* MnFe2Pb3 (No. 65): r2SCAN+rVV10 formation energy per atom 0.23 eV/atom
* AgLuTe2 (No. 166): rSCAN (remark: doubtful: it includes the strain energy of another functional's geometry) formation energy per atom -0.94 eV/atom
* RuFe2Al3 (No. 123): r²SCAN (remark: doubtful: it relaxed to a cell whose proportions differ from the given one's by over 8%) formation energy per atom -0.37 eV/atom
* Ti2PtNi (P21/m): r²SCAN formation energy per atom -0.71 eV/atom
* Mn4GaIn (No. 65): r²SCAN (remark: doubtful: a missing or small moment may come from starting with too little spin, or none) formation energy per atom 0.42 eV/atom
* Cd3Hg5Te8 (No. 160): r²SCAN formation energy per atom -0.33 eV/atom
* V6WSi (No. 200): RPA@r2SCAN formation energy per atom -0.19 eV/atom
* RhCo4 (No. 87): PBEsol formation energy per atom 0.06 eV/atom
* RhNiAl (No. 69): r²SCAN (remark: doubtful: it includes the strain energy of another functional's geometry) formation energy per atom -0.28 eV/atom
* Pb2HgSnTe4 (No. 10): WC formation energy per atom -0.29 eV/atom
* InBiTe2 (No. 15): mBEEF (remark: doubtful: it includes the strain energy of another functional's geometry) formation energy per atom -0.05 eV/atom
* SrMoSe3 (No. 221): AM05 formation energy per atom -0.69 eV/atom
* La3Rh2CdGa2 (No. 38): PET-OMAD-S (machine-learned potential) formation energy per atom -0.67 eV/atom
* NbNi3Ge2 (No. 194): MACE-MPA-0 (machine-learned potential) formation energy per atom -0.36 eV/atom
* Pb2HgS3 (No. 71): PBEsol formation energy per atom -0.37 eV/atom
* ZrGa2F8 (No. 12): HSE06 formation energy per atom -3.08 eV/atom
* Sc5HfLi4 (No. 123): r²SCAN formation energy per atom 0.19 eV/atom
* TiPdGeSi (Pmn21): LDA (remark: doubtful: it includes the strain energy of another functional's geometry) formation energy per atom -0.50 eV/atom
* CrTi2HfN4 (No. 160): PBEsol formation energy per atom -1.59 eV/atom
* anatase-type ZrO2 (No. 141): TPSS (remark: doubtful: it includes the strain energy of another functional's geometry) formation energy per atom -3.48 eV/atom [expt.: ZrO2 (monoclinic, P21/c): formation enthalpy -1100.6 kJ/mol (298 K)]
* CoCu2AuIn2 (No. 115): LDA (remark: doubtful: it includes the strain energy of another functional's geometry) formation energy per atom 0.06 eV/atom
* ScHfAu4 (No. 12): BLYP (remark: doubtful: it includes the strain energy of another functional's geometry) formation energy per atom -0.69 eV/atom
* Zr4C2SbS (No. 187): HSE06 formation energy per atom -1.25 eV/atom
* CaO (No. 186): LDA (remark: doubtful: it includes the strain energy of another functional's geometry) formation energy per atom -3.11 eV/atom [expt.: CaO (cubic, Fm-3m): formation enthalpy -635.1 kJ/mol, or -3.291 eV/atom (298 K)]
* TaNi7 (No. 225): r²SCAN (remark: doubtful: it includes the strain energy of another functional's geometry) formation energy per atom -0.09 eV/atom
* Zn8S6TeSe (No. 6): r²SCAN formation energy per atom -0.89 eV/atom
* WZnAl2 (No. 119): r²SCAN formation energy per atom -0.13 eV/atom
* BaPt2P (No. 141): LDA (remark: doubtful: it includes the strain energy of another functional's geometry) formation energy per atom -0.84 eV/atom
* In2Ga3As2Sb3 (R3m): r²SCAN formation energy per atom -0.26 eV/atom
* La2CCl2 (No. 164): HSE06+D3(BJ) (remark: doubtful: it includes the strain energy of another functional's geometry) formation energy per atom -1.59 eV/atom
* Au9InSn2 (No. 123): PBEsol formation energy per atom -0.08 eV/atom
* SrSc2HfO6 (No. 123): PBEsol formation energy per atom -2.93 eV/atom